Simulation summary

## Co₃Ta in I4/mmm, (100) face, 5.4 Å thin film
BEEF-vdW results
work function: 4.65 eV

## AgPdY₂ in P4/mmm, (110) face, 14.9 Å thin film
r2SCAN+rVV10 results
remark: doubtful
density of states within about 0.2 eV of the Fermi level: 0.652 states/eV per atom

## Al₄MgY in P-3m1
GGA-PBEsol results
computed band gap: 0.00 eV

## Pt₃S₄Se₄V in Pm
r2SCAN-L results
magnetic moment: 0.08 μB per atom